Within PBEsol ΔSCF on r²SCAN+rVV10 geometries, a surface Zr atom (bonded to 5 O, and to O of the adsorbate; 1.0 Å below the adsorbate-free surface's top heavy atom) beside reacted tBuOH (split into C4H9O (on Zr) and H (on O)) on bare m-ZrO2(-111) surface (areal coverage of 0.75 per square nanometer) (remark: its lab check passed, but had no case like this; other products may be lower; less sure for a transition metal in a compound) is found to have a Zr 3d5/2 relative binding energy (substrate line set to zero) of -0.14 eV.